First-principles data

Task: estimate the PBEsol0 result for ottemannite (ditin trisulfide) (Pnma) (+1.5% strain along the [010] axis, no transverse cell relaxation) (remark: without LO-TO splitting).
Answer: highest zone-center phonon frequency 333 cm-1